Within r2SCAN+rVV10, a surface O atom (bonded to Si, and to Ti of the adsorbate; 0.2 Å below the adsorbate-free surface's top heavy atom) beside the adsorbed product of the step O-Ti(C5Me5)(OMe)2* + O3 → O-Ti(OMe)2(C5Me5O3)* (earlier: Ti(C5Me5)(OMe)3 binds at O-H and loses OMe as MeOH) on α-cristobalite SiO2(101) with 4.9 single silanols per nm² (coverage 0.61 per nm²) (remark: the product may have lower forms) is found to have a bond length O-Si of 1.62 Å and a bond length O-Ti (to the adsorbate) of 1.82 Å.

A surface O atom (bonded to Si, and to Al of the adsorbate; 0.1 Å below the adsorbate-free surface's top heavy atom) beside reacted Al(NMe2)3 (turned into C6H19AlN3 (with H from the slab, on O)) on OH/H-terminated Si(100)-(2×1) (one of each per dimer, all OH on the same side of the dimer row) (0.85 nm⁻² coverage) was studied in r2SCAN+rVV10 (remark: the surface is metastable, as it has a lower form; other products may be lower), where its bond length O-Si equals 1.61 Å and its bond length O-Al (to the adsorbate) equals 1.72 Å.